sublimation 1/2 Zn2(C10H24N3O)2(Et)2(s) → ZnC12H29N3O(g) (C10H24N3O has SMILES CN(C)CC([O-])(CN(C)C)CN(C)C), molecular crystal, space group P-1, 1 formula unit per primitive cell by rev-vdW-DF2 (remark: this method missed its lab check on differences between like compounds; this functional's sublimation energies depend on the pseudopotentials) => sublimation energy excluding zero-point and thermal contributions 131.7 kJ/mol, ΔH<sub>sub</sub>(298 K) 127.5 kJ/mol